Simulation summary

Within r2SCAN molecular dynamics, the recoil ejection of SiCl from the surface of Si(111):Cl (1 Cl on each outermost Si) (kick 50° from the outward normal at a random open azimuth to the group SiCl as a whole, which has 3 Si-Si bonds to the surface and whose Si lies 2.06 Å below the highest atom, 1.15 nm² cell at 0 K, one trajectory after a recoil of 8.811 eV) is found to have a magnetic moment within the SiCl's atomic spheres (at 17.11 fs) of 0.00 μB, a magnetic moment within the SiCl's atomic spheres (at 34.51 fs) of 0.00 μB, a magnetic moment within the SiCl's atomic spheres (at 60.19 fs) of 0.00 μB, a magnetic moment within the SiCl's atomic spheres (at 85.96 fs) of 0.00 μB, a magnetic moment within the SiCl's atomic spheres (at 114.43 fs) of 0.00 μB and a magnetic moment within the SiCl's atomic spheres (at 142.21 fs) of 0.00 μB.